When a polar Pca2_1 ZrO₂(001) slab between the Ti faces of two TiN(111) electrodes shorted together (8 cation planes thick, rock-salt TiN strained to fit the film, abrupt single-domain model, polarization counted from cubic fluorite, with 1 O added for each outermost cation at its top interface, polarized away from the top interface) is calculated with RPBE on r²SCAN+rVV10 geometries (remark: the same calculation in HSE06 missed its lab check), the Φ_n (P pointing away from the interface) is 1.17 eV, the n-type SBH (polarization into the interface) is 0.51 eV, the E_F − E_V at the interface that the polarisation points away from is 2.80 eV and the Φ_p (P pointing toward the interface) is 3.46 eV.